DFT results

Within r²SCAN, germanium telluride (No. 160) (polar rhombohedral phase, resolved shear on (0001) in [$\bar{1}$2$\bar{1}$0], other stresses zero) (remark: this method missed its lab check; the functionals may not fail in the same way; the crystal gives way abruptly) is found to have an ideal shear strength (first peak of the true stress) of 0.79 GPa. tin (No. 141) (white-tin-type structure, (010)[100] shear, other stresses relaxed) was studied in r²SCAN (remark: this method missed its lab check), where its ideal shear strength (first peak of the true stress) equals 3.20 GPa and its ratio of the ideal strength to the shear modulus equals 0.105.